optB86b-vdW predicts that a 5-layer WSe₂ slab with layer registry AbA BcB CaC AcA CaC, anions in capitals (sites labeled bottom to top, uppercase for anions and lowercase for cations) (remark: not checked against measurements; sensitive to the choice of valence shells) has an interlayer binding energy per interface of 25.13 meV Å⁻². HSE06 gives the (F(O) + Hᵢ) complex in zircon (ZrSiO₄) (charge +1, spin 1/2, about C1 symmetry, nucleus: Si with 4 O at 1.60 to 1.73 Å, 3.11 Å from the atom with the most spin) (remark: this charge is never the stable one; the isotropic part lacks core polarization) a ²⁹Si A-tensor principal component of least magnitude of -0.99 MHz, an intermediate-magnitude principal value of the ²⁹Si hyperfine tensor of -1.37 MHz and a largest-magnitude principal value of the ²⁹Si hyperfine tensor of -2.21 MHz.